Simulation summary

Formula & System & Theory & Remark & Result \\
\hline
bare Mo(110) & band of the twist of NH2 bonded to two Mo (one mode per cell) at the reacting site after the step NH3 → NH2* + H* (NH3 dissociates at a bond to H), 1.1 nm² cell & PBEsol & not checked against measurements; the product may have lower forms & infrared intensity (per cell, field normal to the surface) 0.1 km/mol \\
gas-phase dissociative electron attachment e⁻ + AlMe(O2CH) → AlMe + O2CH⁻ & - & r2SCAN-D4//ωB97X-D3(BJ) & not checked against measurements & thermochemical threshold energy at 0 K 1.04 eV \\